Calculated properties

Within ωB97X-D3(BJ), MoO(CH3)3Cl + Al(CH3)3 → MoO(CH3)4 + Al(CH3)2Cl (gas-phase ligand exchange) is found to have a Mo-Cl distance (reacting bond in the first reactant) of 2.28 Å, a Mo-Cl Mayer bond order (reacting bond in the first reactant) of 0.99, a Hirshfeld charge on the Mo in the first reactant of 0.78 e, a Al-C distance (reacting bond in the second reactant) of 1.96 Å, a Al-C Mayer bond order (reacting bond in the second reactant) of 1.05 and a Hirshfeld charge on the Al in the second reactant of 0.59 e.
the transition state of the gas-phase ligand exchange MoH(O)2Cl + AlH3 → MoH2(O)2 + AlH2Cl (singlet path, step 1 of 2) was studied in ωB97X-D3(BJ), where its Mo-Cl distance (bond that the reaction breaks) equals 2.28 Å, its Mo-Cl Mayer bond order (bond that the reaction breaks) equals 1.01, its Al-H distance (bond that the reaction breaks) equals 2.03 Å, its Al-H Mayer bond order (bond that the reaction breaks) equals 0.25, its Mo-H distance (bond that the reaction forms) equals 1.79 Å and its Mo-H Mayer bond order (bond that the reaction forms) equals 0.69.
the reactant complex of the gas-phase protolysis Mo((CH3)3CN)2Cl2 + CH3OH → Mo((CH3)3CN)2(CH3O)Cl + HCl (singlet) was studied in ωB97X-D3(BJ), where its Mo-Cl distance (bond that the reaction breaks) equals 2.37 Å, its Mo-Cl Mayer bond order (bond that the reaction breaks) equals 0.85, its H-O distance (bond that the reaction breaks) equals 0.97 Å, its H-O Mayer bond order (bond that the reaction breaks) equals 0.92, its Mo-O distance (bond that the reaction forms) equals 2.31 Å and its Mo-O Mayer bond order (bond that the reaction forms) equals 0.33.
Within ωB97X-D3(BJ), MoOF4 + BCl3 → MoOClF3 + BCl2F (gas-phase ligand exchange) is found to have a Mo-Cl distance (new bond in the first product) of 2.26 Å, a Mo-Cl Mayer bond order (new bond in the first product) of 1.08, a Hirshfeld charge on the Mo in the first product of 1.05 e, a B-F distance (new bond in the second product) of 1.32 Å, a B-F Mayer bond order (new bond in the second product) of 1.27 and a Hirshfeld charge on the B in the second product of 0.25 e.